With r²SCAN ΔSCF on r²SCAN+rVV10 geometries, we obtain for a C atom (in C2H6N; bonded to 3 H and N; one of 2 alike) of the adsorbed product of the step Zr(NMe2)4 → Zr(NMe2)3* + NMe2* on bare (-111) surface of monoclinic HfO2 (adsorbate coverage of 0.76 per nm²) (remark: not checked against measurements; the product may have lower forms) a ΔBE C 1s vs. isolated Zr(NMe2)4 molecule (C bonded to 3 H and N, 8-atom average) of -1.00 eV, an initial-state part of the C 1s shift (relative to C bonded to 3 H and N in gaseous Zr(NMe2)4, a mean over 8 such atoms) of 0.07 eV and a final-state contribution to the C 1s core-level binding-energy shift relative to C bonded to 3 H and N in gas-phase Zr(NMe2)4, averaged over 8 such atoms of -1.07 eV.
With r²SCAN ΔSCF on r²SCAN+rVV10 geometries, we obtain for a C atom (in C4H12NSi; bonded to 2 H, N and C; one of 2 alike) of the adsorbed product of the step O-H* + SiH2(NEt2)2 → O-SiH2(NEt2)* + HNEt2 on OH-terminated amorphous SiO2 (4.1 OH nm⁻²) (adsorbate coverage of 0.69 per nm²) (remark: not checked against measurements; one small patch, and a learned potential made the glass; the surface is metastable, as it has a lower form; the product may have lower forms) a C 1s binding energy shift relative to gas-phase SiH2[N(C2H5)2]2 (C bonded to 2 H, N and C) of -0.02 eV.